DFT results

We ran r2SCAN+rVV10 on the (101) Sc5SiTe5 surface (C2/m) and found that its surface energy γ is 0.64 J/m^2.

When Sc4Te5Se (C2/m) is calculated with r2SCAN meta-GGA, the theoretical density is 5.07 g/cm3, the formation energy ΔEcp relative to the most competing phases is 50 meV per atom and the cohesive energy Ec is 4.48 eV per atom.